Calculated properties

C6H5PO3 (P21/m), at 1 GPa | rVV10 | directionally averaged hole effective mass (harmonic mean): 2.301 m_e
platinum ditelluride (PtTe2) (Pa-3) | r2SCAN meta-GGA | density ρ: 10.16 g cm⁻³ | average distance from each atom to its closest neighbor: 2.739 Å | a: 6.652 Å | mean bond length between the Pt site and its 6 nearest neighbours: 2.739 Å; vs experiment: PtTe2 (CdI2 type, P-3m1): density 9.8 g/cm³ (single crystal, slightly Pt-deficient, trace S, hydrostatic weighing)
Mo4S10Zr (P-3m1) | HSE06 hybrid DFT | DOS near EF (about ±0.4 eV): 0.292 states/eV per atom
Ir2AgRu4 (Imm2), at 6 GPa | r2SCAN meta-GGA | volume per atom: 14.0 Å3/atom
CuHfRu2 (P4/mmm), at 12 GPa | HSE06 hybrid DFT | DOS near EF (about ±0.2 eV): 0.592 states/eV per atom
AgCu3 (C2/m), -1.2% biaxial strain in the (001) plane | PET-MAD-S 1.6 (machine-learned potential) | total energy per atom referenced to zero strain: 1.600 meV/atom | avg. in-plane stress (+ = tension): -1.746 GPa
TiNiCu2 (P4/nmm) | DFT (PBEsol) | E_f: -0.20 eV/atom
Nb10Pb7 (P-31m), -2.4% biaxial strain in the (0001) plane | r2SCAN meta-GGA | DOS near EF (about ±0.4 eV): 0.626 states/eV per atom | total energy per atom referenced to zero strain: 13.82 meV/atom | avg. in-plane stress (+ = tension): -4.139 GPa
AsCd2N3 (Cmc21), on the lattice of Mg2AsN3 | r2SCAN meta-GGA | calculated Eg^dir: 1.929 eV
BrCaPSr (R3m) | DFT (PBEsol) | elastic stiffness coefficient c33: 51.62 GPa | elastic stiffness coefficient c44: 19.15 GPa | Poisson's ratio (Voigt–Reuss–Hill average): 0.250 | polycrystalline P-wave velocity: 4.271 km s⁻¹ | transverse acoustic velocity vT in polycrystalline form: 2.465 km s⁻¹ | Debye characteristic temperature from elastic data: 266.6 K
BaPd4O8 (R-3m) | MACE-MPA-0 (machine-learned potential) | volume per atom: 16.2 Å3/atom
Cl6HgMn (C2/m) | rev-vdW-DF2 | net magnetic moment μ: 0.38 μB per atom
As4Rh3V (Pm) | r2SCAN meta-GGA | volume per atom: 15.7 Å3/atom
Al2As5BGa2 (P1), P1 order with 53% unlike pairs | MACE-MPA-0+D3(BJ) (machine-learned potential) | E_rel (reference: Cm ordering, 58% unlike pairs): -0.300 meV/atom
InB3N4 (Amm2), +0.75% biaxial strain in the (010) plane | HSE06 hybrid DFT | volume per atom: 9.8 Å3/atom
C4CrTiV2 (R3m) | DFT (PBEsol) | DOS near EF (about ±0.2 eV): 0.497 states/eV per atom
AuC2Na (P4/mmm), -1% biaxial strain in the (001) plane | DFT-LDA | calculated electronic band gap: 1.20 eV
FeMo2Te4 (P-1) | PET-OMat-S (machine-learned potential) (remark: without LO-TO splitting) | highest Γ-point phonon frequency: 295 cm⁻¹
CoFeTaTi (F-43m), -3% biaxial strain in the (001) plane | r2SCAN+SOC | net magnetic moment μ: 0.46 μB per atom
AuO2Pt (P2/m) | DFT (PBEsol) | Debye characteristic temperature from elastic data: 211.6 K
BiF5N2 (Immm), +1.5% biaxial strain in the (100) plane | HSE06+D3 | a: 4.268 Å | lattice constant b: 7.747 Å | cell parameter along the c axis: 9.160 Å | density ρ: 3.640 g cm⁻³ | average distance from each atom to its closest neighbor: 1.765 Å | shortest Bi nearest-neighbour distance: 1.957 Å
MnNi4Pd4 (I4/mmm) | SevenNet-0 (machine-learned potential) (remark: without LO-TO splitting) | highest Γ-point phonon frequency: 210 cm⁻¹
AsMoP (Pca21) | r2SCAN meta-GGA | longest center-to-vertex distance in the P coordination polyhedron: 2.510 Å
Cl6NO2P (C2/m) | mBEEF (remark: doubtful) | directionally averaged hole effective mass (harmonic mean): 2.461 m_e